Calculated properties

LAK on r2SCAN geometries run on InGaZnO4 in the amorphous state, O atom (bonded to 3 In and 1 Ga; 3.69 Å from the defect) at an O vacancy holding one H (charge -1; as H on metal; the missing O was bonded to 1 In and 2 Ga; nearest metals Ga at 1.7 Å, Ga at 1.8 Å, In at 2.4 Å, Zn at 2.8 Å and Zn at 3.2 Å) (remark: such values missed their lab check; a learned potential made the glass; metals trap two of the electrons, and in HSE06 such forms are almost never as stable as charge +1) finished: C_Q(¹⁷O) = 3.49 MHz
DD-PBE0 on HSE06 geometries run on 4H-SiC (space group P63mc), germanium on the silicon site paired with boron on the silicon site, 4H polytype, charge 0, spin 1/2, on the hexagonal site of Si and the hexagonal site of Si, about C1 symmetry, nucleus: Si with 4 C at 1.86 to 1.89 Å, 1.86 Å from the atom with the most spin, the higher in isotropic coupling's size of 2 such finished: ∫(ρ↑ − ρ↓) dV over the atom's Voronoi cell = 0.007 electrons
DFT (r2SCAN) run on m-ZrO2, copper on the zirconium site, net spin moment: 1 μB for charge 0, 0 μB for charge -1 (remark: the spin is unsure) finished: mass-weighted displacement ΔQ between charge states 0 and -1 = 2.54 amu^½ Å, maximum ionic displacement between the 0 and -1 charge states = 0.24 angstrom
hybrid DFT (HSE06) run on sinoite (Si2N2O), interstitial hydrogen paired with phosphorus on the silicon site, most favourable atomic arrangement for each defect charge (remark: not checked against measurements) finished: lowest eigenvalue of the elastic dipole tensor in charge state 0 (positive for lattice expansion) = -6.1 eV, second-largest principal component of the elastic dipole tensor for charge state 0 (positive if the defect expands the lattice) = -2.1 eV, maximum eigenvalue of the elastic dipole tensor P_ij for q = 0 (positive = expansive) = 3.0 eV
B2GP-PLYP-D3(BJ)//ωB97X-D3(BJ) run on reaction Mn(SiH3)(CO)5(g) + e⁻ → Mn(SiH3)(CO)4⁺(g, rearranged) + CO(g) + 2e⁻ (remark: not checked against measurements) finished: 0 K thermochemical threshold energy = 10.64 eV
RPBE//rev-vdW-DF2 run on SiCl2F* → SiCl2* + F* on Si-terminated ZrSi2(021) (c < a < b) finished: activation barrier relative to the adsorbed reactant = 1.15 eV
r2SCAN on r2SCAN+rVV10 geometries run on (101) face of alpha-cristobalite SiO2 carrying 4.9 hydroxyls per square nanometre as single silanols, surface O atom (bonded to Si, and to Ge of the adsorbate; 0.3 Å below the adsorbate-free surface's top heavy atom) beside the adsorbed product of the step O-GeH3* + O3 → O-GeH2(OOOH)* (earlier: Ge2H6 binds at O-H and loses GeH3 as GeH4; GeH3 = germyl), coverage 0.61 × 10¹⁴ cm⁻² (remark: the product may have lower forms) finished: initial-state Bader charge of O (no core hole) = -1.47 e, Q_Bader of O (final state, incl. core-hole charge) = -0.84 e
DD-PBE0 on HSE06 geometries run on α-Al2O3 (space group R-3c), interstitial gold, charge 0, spin 1/2, about C1 symmetry, nucleus: O with 3 Al at 1.82 to 1.95 Å and 1 Au at 2.23 Å, 2.23 Å from the atom with the most spin (remark: this charge is never the stable one) finished: ¹⁷O Fermi contact term = -111 MHz, anisotropic ¹⁷O hyperfine coupling constant b (A∥ = a + 2b) = -25.4 MHz, eQV_zz/h at the ¹⁷O nucleus = 1.75 MHz, ∫(ρ↑ − ρ↓) dV over the atom's Voronoi cell = 0.146 electrons
harmonic transition-state theory on RPBE//rev-vdW-DF2 run on elementary step O2* → 2 O* on the Si termination of tetragonal WSi2(112) at a precoverage of 12.9 O nm⁻², cell cross-section 1.24 nm^2 (remark: the surface itself rearranges; the layer rearranges into a higher form than its reference, and a lower one may exist; may include a further rebuilding of the surface; any barrier to entering the layer is left out) finished: common logarithm of the reaction probability per surface collision from the gas phase at 300 °C, layer blocking not included = 0.0
rev-vdW-DF2 run on the reaction Si3H8* → SiH3SiHSiH3* + H* on Si-terminated MnP-type RhSi(011) (axes b < a < c) precovered with 4.4 PF3 per nm², 1.58 nm² cell (remark: this method missed its lab check on clean surfaces' barriers) finished: apparent activation barrier, referenced to the gas-phase reactant = 0.13 eV
PBEsol ΔSCF on HSE06 geometries run on model 2 of the amorphous SiO2/amorphous InGaZnO4 heterostructure, O atom (bonded to 2 Ga at 1.83 to 1.85 Å and 1 Zn at 2.11 Å; 2.6 Å from the defect's centre; 3.2 Å into the amorphous InGaZnO4 from the interface) at an O vacancy with 2 N in place of 2 O beside it (charge +6; 4.0 Å into the amorphous InGaZnO4 from the interface) in a stack (remark: atoms' shifts narrowly missed their lab check; one small model of the interface; includes a wider rearrangement of the stack; an unsure alignment; atoms move off their sites; the defect has rebonded away from its first site; a final state kept from drawing electrons into an empty level) finished: O 1s BE shift vs. the same atom without the defect = 1.73 eV, initial-state O 1s binding energy shift relative to the same atom in the defect-free structure = 1.72 eV, core-hole screening contribution to the O 1s shift with respect to the same atom in the absence of the defect = 0.01 eV
ωB97M-V//ωB97X-D3(BJ) run on Ir(acac)(CO)2 + Al(CH3)2Cl → IrCl(CO)2 + Al(acac)(CH3)2 (gas phase), acac: acetylacetonate (remark: not checked against measurements) finished: reaction Gibbs energy Δ_rG at 100 °C and 1 bar = -9.3 kJ/mol, reaction Gibbs energy Δ_rG at 200 °C and 1 bar = -10.4 kJ/mol, reaction Gibbs energy Δ_rG at 300 °C and 1 bar = -11.6 kJ/mol, reaction Gibbs energy Δ_rG at 400 °C and 1 bar = -12.9 kJ/mol
binary-encounter-Bethe (BEB) theory on Hartree-Fock orbitals with an ωB97M-V threshold run on gaseous Te(OiPr)2, name: diisopropoxotellurium (remark: this method missed its lab check) finished: peak electron-impact total ionization cross section (TICS) = 23.0 Å²
rev-vdW-DF2 run on RuF5 adsorbed on Ru/Si-terminated CsCl-type RuSi(110) precovered with 10.3 F per nm², 0.97 nm² cell (remark: this method missed its lab check on clean surfaces; the surface itself rearranges; the layer rearranges into a lower form than its reference; an adsorbed state may be short-lived; the layer has a lower arrangement that the search missed; the search may have missed a lower arrangement of the layer; may include a further rebuilding of the surface; the layer is metastable) finished: adsorption energy ΔE_ads (exothermic negative) = -4.07 eV
B3LYP-D4/C-PCM run on aqueous reaction of HCl with WO2(OH)-NHWO2OH (a model cluster for the oxidised surface of tungsten nitride) that breaks the W–N bond, 3 extra explicit H2O, [preassociated etchant] = 1 M, via initial coordination of the entering group to the metal (remark: this method missed its lab check; the metal has fewer neighbors than in many solids, so may react far more easily than its film; the metal may hold too few waters; ωB97M-V's barriers on metals are below measured ones; forms with a further bridge, which can be much lower, were left out) finished: Gibbs free energy increase at 25 °C between the two points that define the ωB97M-V barrier = 16.5 kJ/mol
DD-RSH-CAM run on ordered AlSb0.125As0.875 (space group F-43m), interstitial zinc, chemically ordered alloy (remark: a further charge may be stable; a lower state may be missing; this method missed its lab check) finished: highest thermodynamically stable charge state = 2 e, lowest charge state that is stable = 0.00 e
r2SCAN+rVV10 run on clean W(110), reaction Ti(NMe2)3* → Ti(NMe2)2* + NMe2* (further dissociation; following Ti(NMe2)4 → Ti(NMe2)3* + NMe2*; the grafted Ti is bonded to four W of the surface), periodic surface cell, 1.13 nm² (remark: not checked against measurements) finished: Δ_rE = -0.11 eV
PBEsol on HSE06 geometries run on β-Si3N4, titanium on the silicon site paired with a silicon-on-nitrogen antisite defect, charge 0, spin 1/2, on the N site with 3 Si at a mean 1.73 Å, about Cs symmetry, nucleus: Si with 4 N at 1.71 to 1.75 Å, 3.48 Å from the atom with the most spin, mean of 2 alike (remark: the isotropic part lacks core polarization) finished: ²⁹Si Fermi contact term = -16.6 MHz, silicon-29 dipolar hyperfine coupling constant (A∥ − A_iso)/2 = -0.88 MHz
B2GP-PLYP-D3(BJ)//ωB97X-D3(BJ) run on gas-phase ion-pair formation e⁻ + Y(NMe2)2(OH) → Y(NMe2)2⁺ + OH⁻ + e⁻ (remark: not checked against measurements) finished: 0 K thermochemical threshold energy = 8.79 eV
rev-vdW-DF2 run on clean Ru(0001), band of the Mo-O stretch of O bonded to Mo (one mode per cell) at the reacting site after the step MoO2Cl* → MoO2* + Cl* (earlier: MoO2Cl2 dissociates at its bond to Cl), supercell cross-section 1.0 nm² (remark: the product may have lower forms) finished: mean length of the bonds involved in the stretch = 1.710 angstrom
r2SCAN+rVV10 run on hydroxylated β-Ga2O3(010) with 5.8 terminal and 5.8 bridging OH/nm², reaction O-SnBr3* + H2O → O-SnBr2(OH)* + HBr (co-reactant's ligand exchange; following O-H* + SnBr4 → O-SnBr3* + HBr; the grafted Sn is bonded to one O and two OH of the surface), periodic surface cell, 1.37 nm² (remark: this method missed its lab check on barriers; a higher saddle may lie on the way; a lower path may exist; the barrier may be largely the molecule's release from another site; the products lie above the transition state; the saddle covers only part of the step) finished: activation energy from the adsorbed state = 1.23 eV, TS energy vs. separated reactants = 0.22 eV, overall activation energy, largest rise from any state to a later one, with desorption included = 1.73 eV
HSE06 ΔSCF on r2SCAN geometries run on amorphous In-Ga-O with In:Ga = 1:2, In atom (neighbours O at 2.11, 2.17, 2.23, 2.27 and 2.35 Å; H at 1.85 Å; nearest metal Ga at 3.06 Å; 1.85 Å from the defect) at interstitial H (charge -1; as H on metal; nearest metals In at 1.8 Å, In at 2.0 Å, Ga at 2.7 Å, Ga at 2.9 Å and Ga at 3.0 Å) (remark: not checked against measurements; a learned potential made the glass; usually not the lowest form at this charge; without the cell's charged background, about 0.2 eV higher per unit of positive charge) finished: In 3d core-level shift (CLS) from the mean In binding energy in the pristine film = -0.38 eV
r2SCAN+rVV10 with PBEsol's Born charges and ε∞ run on BaTiO3 in the perovskite structure with 1 Ca and 1 Zr substituting for Ba and Ti, respectively, per 8 f.u., single SQS realization, relaxed to zero stress then held at constant strain, R3m symmetry, a ≤ b ≤ c in the pseudocubic frame, monodomain state at 0 K (remark: this method missed its lab check; the cell is polar, so this may be a frozen ferroelectric's response) finished: dielectric constant along c between fields of ±1 MV/cm = 51.8, induced polarization P_ind at E = 1 MV/cm (along c, stiffer polarity) = 3.95 μC/cm2, charged energy density at 1 MV/cm along c, in the less polarisable sense = 1.93 J/cm³, induced polarization at 1 MV/cm in the softer direction along the c axis = 5.04 μC/cm2, c-axis energy storage density (ESD) at 1 MV/cm for the softer polarity = 2.69 J/cm³
harmonic transition-state theory on rev-vdW-DF2 run on the reaction N2H4* + F* → NH2NH* + HF* on Ir(100) (remark: this method missed its lab check on barriers) finished: log10(k_rev/s⁻¹) at 300 °C, per site at unit coverages = 10.5
DFT (r2SCAN) run on Ni3Si (space group Pm-3m), Y on Si's site finished: partial charge on yttrium from Bader analysis = 1.44 e, Y site moment, m(Y) = 0.02 μB, Ω_rel = 13.4 Å3, minimum Y-Ni distance = 2.59 angstrom
hybrid DFT (HSE06) run on Si-on-B substitutional defect paired with a neighbouring H adatom in unsupported monolayer h-BN (remark: the carrier is lower when delocalised; such values missed their lab check) finished: E(+/0) - E_VBM = -1.18 eV, charge-state transition energy E(+1/0) on the absolute vacuum scale = -7.75 eV
r2SCAN molecular dynamics run on bare Si(100), with buckled dimers (p(2×2)), one impact of a neutral 25 eV Ar atom, incident at 30° from the normal, on a line that passes 0.69 Å from Si at the top and 1.27 Å from Si 1.4 Å below the top, slab at 0 K, at the moment of the greatest force on the projectile (remark: one trajectory, not a mean) finished: force acting on the projectile = 28.2 eV/Å, distance from the impinging particle to its closest silicon neighbor = 1.59 angstrom, vertical distance of the projectile below the host's top atom (negative above it) = -0.70 angstrom, E_kin,proj = 11.09 eV
rev-vdW-DF2//r2SCAN+rVV10 run on initially bare monoclinic WO3(001), after adsorbing 0.9 HF per nm², 1.08 nm² cell finished: change in vacuum level on surface modification, aligned to the potential in the slab interior = -0.01 eV
DD-r2SCAN run on zincblende InP, platinum on the indium site, net spin moment: 2 μB for charge +1, 3 μB for charge 0 (remark: the spin is unsure) finished: mass-weighted displacement ΔQ between charge states +1 and 0 = 2.08 amu^½ Å, maximum ionic displacement between the +1 and 0 charge states = 0.09 angstrom
rev-vdW-DF2 run on Ni(CH2CHCH2)Cp adsorbed on Al-terminated Ni2Al3(10-11) (remark: this method missed its lab check on binding energies) finished: adsorption Gibbs free energy ΔG_ads(T, p) at T = 200 °C and p = 10 Pa, harmonic approximation = 0.14 eV, adsorption Gibbs free energy ΔG_ads(T, p) at T = 300 °C and p = 10 Pa, harmonic approximation = 0.41 eV, adsorption Gibbs free energy ΔG_ads(T, p) at T = 400 °C and p = 10 Pa, harmonic approximation = 0.68 eV
DFT (r2SCAN) run on near-interfacial nitrogen vacancy in the Al2O3/GaN(0001) system, 4.1 Å deep in GaN, interface 1, Ga-face (0001) GaN/Al2O3 (remark: one site in one model; one charge is only metastable; the same calculation in HSE06 missed its lab check) finished: energy of the +3/+2 transition level relative to the valence-band edge of GaN = -0.06 eV, energy of the +3/+1 transition level relative to the valence-band edge of GaN = -0.07 eV, energy of the +2/+1 transition level relative to the valence-band edge of GaN = -0.08 eV, energy of the 0/-1 transition level relative to the valence-band edge of GaN = 2.44 eV
harmonic transition-state theory on optB88-vdW//rev-vdW-DF2 run on surface reaction CH3CHCHC_ads → CH2CHCHC_ads + H_ads on NiSi(010) terminated by both Ni and Si atoms (axis convention b < a < c) (remark: the same calculation in rev-vdW-DF2 missed its lab check on barriers) finished: log₁₀ of the forward rate constant k_f (s⁻¹) at 200 °C = 2.9, log₁₀ of the forward rate constant k_f (s⁻¹) at 300 °C = 4.7, log₁₀ of the forward rate constant k_f (s⁻¹) at 400 °C = 5.9, log10(k_rev/s⁻¹) at 300 °C, per site at unit coverages = 4.2